PW91 gives BaRh2AsP (I4mm) a calculated Eg of 0.0 eV. AM05 predicts that Ga4Al2P3N3 (No. 21) (remark: doubtful) has a direction-averaged optical dielectric constant of 8.831 and a polarization-averaged long-wavelength refractive index of 2.972.